Calculations on VS2 (R-3m) (on the lattice of TaS2) with DFT (LDA) yield a magnetic moment per atom of 0.29 μB/atom. In experiments on unstrained GeO2 (rutile, P42/mnm), the optical gap is 5.35 eV (direct-allowed transition). With hybrid DFT (HSE06), we obtain for GeO2 (Pna21) (+1% uniaxial strain along [100], other dimensions held) a calculated Eg^dir of 5.771 eV, an E(ε) − E(0) of 0.249 meV/atom and a uniaxial tensile stress (negative in compression) of 0.533 GPa.